Computed values

With r²SCAN, we obtain for CaRhPd (No. 74) a bulk resistivity times mean free path along the axis where the product is largest of 17.4 ×10⁻¹⁶ Ω m² and a spin polarization of the current of -3 %.
Calculations on Ti2NiZn (No. 51) with r²SCAN yield a bulk resistivity times mean free path along the axis where the product is largest of 38.7 ×10⁻¹⁶ Ω m².
With r²SCAN, we obtain for Ca2Pd5Sn (I4mm) a bulk resistivity times mean free path along the axis where the product is largest of 118 ×10⁻¹⁶ Ω m².
With r²SCAN, we obtain for Ni2GaGe (No. 4) a bulk resistivity times mean free path along the axis where the product is largest of 16.9 ×10⁻¹⁶ Ω m².
Calculations on Hf2AlSn (P21/m) with r²SCAN yield a bulk resistivity times mean free path along the axis where the product is largest of 32.6 ×10⁻¹⁶ Ω m².
With r²SCAN, we obtain for Ba2SrAu6 (No. 191) a bulk resistivity times mean free path along the axis where the product is largest of 37.2 ×10⁻¹⁶ Ω m².
Calculations on TiPd2Zn3 (No. 99) with r²SCAN yield a bulk resistivity times mean free path along the axis where the product is largest of 32.5 ×10⁻¹⁶ Ω m².
With r²SCAN+rVV10, we obtain for Ba2Sc2Sb2As (No. 139) a bulk resistivity times mean free path along the axis where the product is largest of 62.8 ×10⁻¹⁶ Ω m².
Calculations on YZrZn (Cmcm) with r²SCAN yield a bulk resistivity times mean free path along the axis where the product is largest of 20.0 ×10⁻¹⁶ Ω m².
Calculations on La2Co12As7 (No. 174) with r²SCAN yield a bulk resistivity times mean free path along the axis where the product is largest of 67.3 ×10⁻¹⁶ Ω m² and a spin polarization of the current of 65 %.
With r²SCAN+rVV10, we obtain for Bi3Se2S2 (No. 12) a bulk resistivity times mean free path along the axis where the product is largest of 95.4 ×10⁻¹⁶ Ω m².
Calculations on MgSnN (C2/m) with r²SCAN+rVV10 yield a bulk resistivity times mean free path along the axis where the product is largest of 146 ×10⁻¹⁶ Ω m².
With r²SCAN, we obtain for Sc3Rh2In4 (P-6) a bulk resistivity times mean free path along the axis where the product is largest of 50.8 ×10⁻¹⁶ Ω m².
Calculations on CrCo5P (No. 123) with r²SCAN yield a bulk resistivity times mean free path along the axis where the product is largest of 18.7 ×10⁻¹⁶ Ω m² and a spin polarization of the current of -20 %.
Calculations on Pt2GaSi (No. 59) with r²SCAN yield a bulk resistivity times mean free path along the axis where the product is largest of 14.7 ×10⁻¹⁶ Ω m².
Calculations on CuAgIn4 (No. 140) with r²SCAN yield a bulk resistivity times mean free path along the axis where the product is largest of 13.5 ×10⁻¹⁶ Ω m².
Calculations on SrYPt2As2 (No. 194) with r²SCAN yield a bulk resistivity times mean free path along the axis where the product is largest of 70.6 ×10⁻¹⁶ Ω m².
Calculations on Ba8Bi5Te (No. 82) with r²SCAN+rVV10 yield a bulk resistivity times mean free path along the axis where the product is largest of 67.9 ×10⁻¹⁶ Ω m².
Calculations on La2Rh4SnGe3 (No. 115) with r²SCAN yield a bulk resistivity times mean free path along the axis where the product is largest of 34.1 ×10⁻¹⁶ Ω m².
Calculations on LaYSeS (R3m) with r²SCAN yield a bulk resistivity times mean free path along the axis where the product is largest of 43.4 ×10⁻¹⁶ Ω m².
Calculations on Pt2Ag3Au3 (Immm) with r²SCAN yield a bulk resistivity times mean free path along the axis where the product is largest of 12.0 ×10⁻¹⁶ Ω m².
With r²SCAN, we obtain for La2RuRh4B4 (No. 69) a bulk resistivity times mean free path along the axis where the product is largest of 52.4 ×10⁻¹⁶ Ω m².
Calculations on Ca3Pd4In4 (No. 71) with r²SCAN yield a bulk resistivity times mean free path along the axis where the product is largest of 22.0 ×10⁻¹⁶ Ω m².
Calculations on SrIn4 (I4/mmm) with r²SCAN yield a bulk resistivity times mean free path along the axis where the product is largest of 62.5 ×10⁻¹⁶ Ω m².